Relaxed structures from a DFT study of SF6 adsorbed on bare rutile SnO2(110)

They can include metastable forms and reference structures, such as a clean host or a free molecule. Learned potentials proposed many of the starting structures, and made any amorphous part.

A slab (F6O96SSn48), relaxed in r2SCAN+rVV10 with the first 72 atoms held:
151
Lattice="11.7086 0 0 4.0184 10.9974 0 0 0 34" pbc="T T F"
O 7.163 0.916 5
O 9.784 2.749 5
O 12.405 4.582 5
O 3.318 6.415 5
O 5.939 8.248 5
O 8.56 10.081 5
Sn 5.852 0 6.164
Sn 8.473 1.833 6.164
Sn 11.095 3.666 6.164
Sn 13.716 5.498 6.164
Sn 4.628 7.331 6.164
Sn 7.25 9.164 6.164
O 9.682 0.104 6.285
O 4.644 1.728 6.286
O 12.303 1.937 6.285
O 7.265 3.561 6.286
O 3.216 3.77 6.285
O 9.886 5.394 6.286
O 5.837 5.603 6.285
O 12.507 7.226 6.286
O 8.458 7.436 6.285
O 3.42 9.059 6.286
O 11.079 9.269 6.285
O 6.041 10.892 6.286
Sn 11.706 0 6.57
Sn 2.619 1.833 6.57
Sn 5.24 3.666 6.57
Sn 7.861 5.498 6.57
Sn 10.482 7.331 6.57
Sn 13.104 9.164 6.57
O 7.163 0.916 7.616
O 9.784 2.749 7.616
O 12.405 4.582 7.616
O 3.318 6.415 7.616
O 5.939 8.248 7.616
O 8.56 10.08 7.616
O 11.706 0 8.556
O 2.619 1.833 8.556
O 5.24 3.666 8.556
O 7.861 5.499 8.556
O 10.482 7.332 8.556
O 13.103 9.165 8.556
Sn 7.163 0.916 9.634
Sn 9.784 2.749 9.634
Sn 12.405 4.582 9.634
Sn 3.317 6.415 9.634
Sn 5.939 8.248 9.634
Sn 8.56 10.081 9.634
O 9.226 0.756 9.745
O 5.099 1.077 9.744
O 11.848 2.589 9.745
O 7.72 2.91 9.744
O 2.76 4.421 9.745
O 10.341 4.743 9.744
O 5.381 6.254 9.745
O 12.962 6.576 9.744
O 8.002 8.087 9.745
O 3.875 8.409 9.744
O 10.623 9.92 9.745
O 6.496 10.242 9.744
Sn 1.308 0.916 9.898
Sn 3.929 2.749 9.898
Sn 6.551 4.582 9.898
Sn 9.172 6.415 9.898
Sn 11.793 8.248 9.898
Sn 14.414 10.081 9.898
O 11.706 0 11.166
O 2.619 1.833 11.166
O 5.24 3.666 11.166
O 7.861 5.498 11.166
O 10.482 7.331 11.166
O 13.104 9.164 11.166
O 7.162 0.916 11.718
O 9.784 2.749 11.718
O 12.405 4.583 11.718
O 3.318 6.416 11.718
O 5.94 8.25 11.719
O 8.557 10.08 11.719
Sn 5.851 -0.001 12.985
Sn 8.472 1.833 12.985
Sn 11.094 3.666 12.986
Sn 13.716 5.499 12.985
Sn 4.629 7.333 12.986
Sn 7.249 9.165 12.994
O 9.641 0.161 13.139
O 4.682 1.673 13.141
O 12.263 1.994 13.139
O 7.303 3.504 13.139
O 3.176 3.828 13.139
O 9.925 5.337 13.14
O 5.797 5.659 13.141
O 12.547 7.171 13.139
O 8.419 7.491 13.145
O 3.458 9.005 13.141
O 11.04 9.325 13.141
O 6.079 10.838 13.145
Sn 11.705 0 13.249
Sn 2.619 1.834 13.249
Sn 7.861 5.498 13.249
Sn 10.483 7.331 13.249
Sn 5.24 3.666 13.25
Sn 13.103 9.165 13.251
O 7.164 0.917 14.328
O 9.784 2.749 14.329
O 12.405 4.582 14.329
O 3.316 6.415 14.328
O 5.933 8.244 14.328
O 8.566 10.085 14.327
O 11.693 0.01 15.266
O 2.614 1.848 15.266
O 5.24 3.666 15.27
O 7.866 5.484 15.266
O 10.494 7.322 15.266
O 13.103 9.165 15.27
Sn 7.162 0.916 16.311
Sn 9.783 2.75 16.312
Sn 12.405 4.583 16.312
Sn 3.317 6.416 16.311
Sn 5.94 8.249 16.317
Sn 8.558 10.08 16.315
O 7.968 8.137 16.537
O 6.53 10.193 16.538
O 9.187 0.812 16.606
O 5.138 1.022 16.599
O 11.808 2.645 16.605
O 7.759 2.855 16.606
O 2.72 4.478 16.606
O 10.38 4.688 16.605
O 5.341 6.31 16.598
O 13.001 6.52 16.606
O 3.913 8.353 16.598
O 10.584 9.977 16.599
Sn 1.31 0.914 16.706
Sn 3.93 2.748 16.719
Sn 6.549 4.584 16.719
Sn 9.17 6.418 16.706
Sn 11.791 8.249 16.719
Sn 14.415 10.08 16.719
O 2.624 1.818 17.883
O 5.24 3.666 17.887
O 7.855 5.515 17.883
O 10.469 7.343 17.883
O 13.103 9.165 17.887
O 4.028 10.987 17.883
F 6.3 8.5 18.952
F 8.165 9.803 18.969
F 8.114 7.877 20.071
S 7.223 9.153 20.103
F 6.332 10.428 20.053
F 6.297 8.513 21.182
F 8.129 9.794 21.199

A slab (F6O96SSn48), relaxed in r2SCAN+rVV10 with the first 72 atoms held:
151
Lattice="11.7086 0 0 4.0184 10.9974 0 0 0 34" pbc="T T F"
O 7.163 0.916 5
O 9.784 2.749 5
O 12.405 4.582 5
O 3.318 6.415 5
O 5.939 8.248 5
O 8.56 10.081 5
Sn 5.852 0 6.164
Sn 8.473 1.833 6.164
Sn 11.095 3.666 6.164
Sn 13.716 5.498 6.164
Sn 4.628 7.331 6.164
Sn 7.25 9.164 6.164
O 9.682 0.104 6.285
O 4.644 1.728 6.286
O 12.303 1.937 6.285
O 7.265 3.561 6.286
O 3.216 3.77 6.285
O 9.886 5.394 6.286
O 5.837 5.603 6.285
O 12.507 7.226 6.286
O 8.458 7.436 6.285
O 3.42 9.059 6.286
O 11.079 9.269 6.285
O 6.041 10.892 6.286
Sn 11.706 0 6.57
Sn 2.619 1.833 6.57
Sn 5.24 3.666 6.57
Sn 7.861 5.498 6.57
Sn 10.482 7.331 6.57
Sn 13.104 9.164 6.57
O 7.163 0.916 7.616
O 9.784 2.749 7.616
O 12.405 4.582 7.616
O 3.318 6.415 7.616
O 5.939 8.248 7.616
O 8.56 10.08 7.616
O 11.706 0 8.556
O 2.619 1.833 8.556
O 5.24 3.666 8.556
O 7.861 5.499 8.556
O 10.482 7.332 8.556
O 13.103 9.165 8.556
Sn 7.163 0.916 9.634
Sn 9.784 2.749 9.634
Sn 12.405 4.582 9.634
Sn 3.317 6.415 9.634
Sn 5.939 8.248 9.634
Sn 8.56 10.081 9.634
O 9.226 0.756 9.745
O 5.099 1.077 9.744
O 11.848 2.589 9.745
O 7.72 2.91 9.744
O 2.76 4.421 9.745
O 10.341 4.743 9.744
O 5.381 6.254 9.745
O 12.962 6.576 9.744
O 8.002 8.087 9.745
O 3.875 8.409 9.744
O 10.623 9.92 9.745
O 6.496 10.242 9.744
Sn 1.308 0.916 9.898
Sn 3.929 2.749 9.898
Sn 6.551 4.582 9.898
Sn 9.172 6.415 9.898
Sn 11.793 8.248 9.898
Sn 14.414 10.081 9.898
O 11.706 0 11.166
O 2.619 1.833 11.166
O 5.24 3.666 11.166
O 7.861 5.498 11.166
O 10.482 7.331 11.166
O 13.104 9.164 11.166
O 7.163 0.917 11.718
O 9.786 2.751 11.719
O 12.403 4.581 11.719
O 3.316 6.415 11.718
O 5.938 8.248 11.718
O 8.559 10.081 11.718
Sn 5.852 0 12.985
Sn 8.474 1.834 12.985
Sn 11.094 3.666 12.994
Sn 13.714 5.498 12.986
Sn 4.627 7.331 12.985
Sn 7.249 9.165 12.986
O 9.642 0.16 13.141
O 4.684 1.672 13.139
O 12.264 1.992 13.144
O 7.303 3.506 13.141
O 3.177 3.826 13.141
O 9.924 5.339 13.145
O 5.796 5.66 13.139
O 12.546 7.172 13.141
O 8.418 7.493 13.139
O 3.458 9.003 13.139
O 11.04 9.327 13.138
O 6.08 10.836 13.14
Sn 11.706 -0.001 13.249
Sn 2.62 1.833 13.249
Sn 7.86 5.499 13.249
Sn 10.482 7.333 13.249
Sn 5.24 3.666 13.25
Sn 13.103 9.165 13.251
O 7.161 0.916 14.328
O 9.778 2.745 14.327
O 12.411 4.586 14.328
O 3.319 6.416 14.328
O 5.938 8.248 14.329
O 8.56 10.081 14.329
O 2.631 1.823 15.266
O 5.24 3.666 15.27
O 7.848 5.509 15.266
O 10.477 7.347 15.266
O 13.103 9.165 15.27
O 4.021 10.983 15.267
Sn 7.163 0.917 16.311
Sn 9.785 2.751 16.315
Sn 12.403 4.581 16.317
Sn 3.317 6.415 16.311
Sn 5.938 8.248 16.312
Sn 8.56 10.081 16.312
O 11.812 2.638 16.539
O 10.375 4.694 16.536
O 9.186 0.812 16.599
O 5.137 1.021 16.606
O 7.758 2.854 16.598
O 2.721 4.478 16.599
O 5.342 6.311 16.606
O 13.002 6.521 16.598
O 7.963 8.143 16.605
O 3.914 8.353 16.606
O 10.584 9.976 16.606
O 6.535 10.186 16.605
Sn 1.306 0.919 16.706
Sn 3.928 2.751 16.719
Sn 6.552 4.581 16.719
Sn 9.173 6.413 16.706
Sn 11.794 8.247 16.719
Sn 14.413 10.083 16.719
O 11.701 0.016 17.883
O 2.606 1.844 17.883
O 5.24 3.666 17.887
O 7.874 5.488 17.883
O 10.488 7.316 17.883
O 13.103 9.165 17.887
F 10.175 3.03 18.968
F 12.04 4.333 18.952
F 12.007 2.406 20.056
S 11.115 3.681 20.103
F 10.224 4.957 20.068
F 10.208 3.042 21.199
F 12.04 4.323 21.183

A slab (F6O96SSn48), relaxed in r2SCAN+rVV10 with the first 72 atoms held:
151
Lattice="11.7086 0 0 4.0184 10.9974 0 0 0 34" pbc="T T F"
O 7.163 0.916 5
O 9.784 2.749 5
O 12.405 4.582 5
O 3.318 6.415 5
O 5.939 8.248 5
O 8.56 10.081 5
Sn 5.852 0 6.164
Sn 8.473 1.833 6.164
Sn 11.095 3.666 6.164
Sn 13.716 5.498 6.164
Sn 4.628 7.331 6.164
Sn 7.25 9.164 6.164
O 9.682 0.104 6.285
O 4.644 1.728 6.286
O 12.303 1.937 6.285
O 7.265 3.561 6.286
O 3.216 3.77 6.285
O 9.886 5.394 6.286
O 5.837 5.603 6.285
O 12.507 7.226 6.286
O 8.458 7.436 6.285
O 3.42 9.059 6.286
O 11.079 9.269 6.285
O 6.041 10.892 6.286
Sn 11.706 0 6.57
Sn 2.619 1.833 6.57
Sn 5.24 3.666 6.57
Sn 7.861 5.498 6.57
Sn 10.482 7.331 6.57
Sn 13.104 9.164 6.57
O 7.163 0.916 7.616
O 9.784 2.749 7.616
O 12.405 4.582 7.616
O 3.318 6.415 7.616
O 5.939 8.248 7.616
O 8.56 10.08 7.616
O 11.706 0 8.556
O 2.619 1.833 8.556
O 5.24 3.666 8.556
O 7.861 5.499 8.556
O 10.482 7.332 8.556
O 13.103 9.165 8.556
Sn 7.163 0.916 9.634
Sn 9.784 2.749 9.634
Sn 12.405 4.582 9.634
Sn 3.317 6.415 9.634
Sn 5.939 8.248 9.634
Sn 8.56 10.081 9.634
O 9.226 0.756 9.745
O 5.099 1.077 9.744
O 11.848 2.589 9.745
O 7.72 2.91 9.744
O 2.76 4.421 9.745
O 10.341 4.743 9.744
O 5.381 6.254 9.745
O 12.962 6.576 9.744
O 8.002 8.087 9.745
O 3.875 8.409 9.744
O 10.623 9.92 9.745
O 6.496 10.242 9.744
Sn 1.308 0.916 9.898
Sn 3.929 2.749 9.898
Sn 6.551 4.582 9.898
Sn 9.172 6.415 9.898
Sn 11.793 8.248 9.898
Sn 14.414 10.081 9.898
O 11.706 0 11.166
O 2.619 1.833 11.166
O 5.24 3.666 11.166
O 7.861 5.498 11.166
O 10.482 7.331 11.166
O 13.104 9.164 11.166
O 7.163 0.917 11.717
O 9.784 2.749 11.719
O 12.404 4.582 11.717
O 3.321 6.418 11.717
O 5.939 8.248 11.72
O 8.557 10.079 11.718
Sn 5.851 0 12.981
Sn 8.473 1.833 12.986
Sn 11.094 3.666 12.986
Sn 13.715 5.499 12.98
Sn 4.63 7.334 12.993
Sn 7.247 9.164 12.993
O 9.642 0.161 13.14
O 4.682 1.672 13.138
O 12.263 1.995 13.14
O 7.304 3.505 13.139
O 3.176 3.827 13.14
O 9.926 5.338 13.139
O 5.798 5.659 13.145
O 12.545 7.171 13.138
O 8.419 7.492 13.144
O 3.458 9.005 13.143
O 11.04 9.326 13.139
O 6.079 10.839 13.142
Sn 11.706 0.001 13.25
Sn 2.619 1.834 13.25
Sn 5.24 3.665 13.249
Sn 7.862 5.498 13.25
Sn 10.482 7.332 13.25
Sn 13.103 9.165 13.249
O 7.162 0.918 14.328
O 9.783 2.75 14.33
O 12.404 4.583 14.328
O 3.31 6.414 14.321
O 5.938 8.252 14.337
O 8.564 10.085 14.323
O 11.7 0.009 15.268
O 2.618 1.839 15.268
O 5.243 3.655 15.267
O 7.872 5.487 15.268
O 10.488 7.328 15.268
O 13.098 9.168 15.268
Sn 7.163 0.919 16.311
Sn 9.783 2.751 16.312
Sn 12.402 4.583 16.311
Sn 3.315 6.414 16.301
Sn 5.938 8.249 16.334
Sn 8.56 10.084 16.305
O 5.339 6.304 16.549
O 9.188 0.812 16.604
O 5.139 1.024 16.603
O 11.807 2.644 16.603
O 7.758 2.857 16.608
O 2.718 4.477 16.598
O 10.377 4.688 16.609
O 13 6.52 16.602
O 7.97 8.148 16.575
O 3.906 8.35 16.575
O 10.586 9.978 16.599
O 6.539 10.194 16.576
Sn 1.31 0.915 16.715
Sn 3.929 2.751 16.718
Sn 6.547 4.587 16.71
Sn 9.168 6.421 16.716
Sn 11.792 8.249 16.719
Sn 14.416 10.078 16.713
O 2.618 1.833 17.886
O 5.234 3.679 17.884
O 7.841 5.524 17.884
O 10.479 7.335 17.886
O 13.107 9.163 17.886
O 4.026 10.982 17.884
F 6.005 8.326 18.82
F 5.026 6.412 19.484
F 3.898 8.308 19.605
S 5.262 7.799 20.184
F 6.651 7.303 20.694
F 5.522 9.204 20.813
F 4.562 7.299 21.484
